| Compound | Symmetry | Theory | Result |
|---|---|---|---|
| itsiite (Ba2CaSi4B2O14) | - | DFT-r2SCAN | Bader volume averaged over Ba sites 25.2 Å³; Bader volume averaged over Ca sites 11.9 Å³; Bader volume averaged over Si sites 2.8 Å³; Bader volume averaged over B sites 1.2 Å³; Bader volume averaged over O sites 16.0 Å³ |
| Ac2HgO2S2 | P-3m1 | r2SCAN+rVV10 | mh* (ab plane) 2.0 mₑ; c-axis hole effective mass 1.7 mₑ |
| InF4 | C2/m | r2SCAN + SOC | r2SCAN+SOC band gap 4.53 eV |
| SrPdCu | Imma | DFT-r2SCAN | maximum ρλ over the transport axes 25.3 ×10⁻¹⁶ Ω m² |
| Sr2Cu4GeSi3 | P-4m2 | DFT-HSE06 | calculated bandgap 0.00 eV |
| VNi3Pt | Cm | DFT-r2SCAN | Bader volume averaged over V sites 9.0 Å³; Bader volume averaged over Ni sites 11.0 Å³; Bader volume averaged over Pt sites 17.4 Å³ |
| Zr4Ru3Zn | Pmmm | DFT-r2SCAN | ⟨q_Bader⟩(Zr) 1.48 e; ⟨q_Bader⟩(Ru) -1.67 e; ⟨q_Bader⟩(Zn) -0.92 e |
| C9H19B10N | P-1 | r2SCAN+rVV10 shifted to the HSE06 gap | refractive index in the long-wavelength limit 1.79; high-frequency dielectric constant ε∞ 3.21; refractive index at 589 nm 1.83; static electronic birefringence 0.159; birefringence Δn at 589 nm 0.180; constringence 33 |
| Ni3Ge2S2 | R-3m | DFT-r2SCAN | ⟨q_Bader⟩(Ni) 0.20 e; ⟨q_Bader⟩(Ge) 0.39 e; ⟨q_Bader⟩(S) -0.69 e |
| TiFeIrGa | F-43m | DFT-r2SCAN | volume 13.3 A^3/atom |
| Rb3NaFe2Cl8 | C2/m | r2SCAN+U+rVV10 | Na-site Vzz -0.34 ×10²¹ V/m²; sodium electric field gradient (EFG) asymmetry parameter 0.29; size of the Na NMR quadrupolar coupling CQ 0.859 MHz; highest nuclear quadrupole resonance frequency of sodium 0.435 MHz; Fe-site Vzz 17.4 ×10²¹ V/m²; iron electric field gradient (EFG) asymmetry parameter 0.06 |
| Sr2ZnGa | P21/m | DFT-r2SCAN | modulus of rigidity (G) 9.3 GPa; Young's modulus (Y) 25.2 GPa; Poisson coefficient 0.36; crystallographic density Dx 4.15 g/cm3; bulk modulus 29.0 GPa; universal anisotropic index 30 |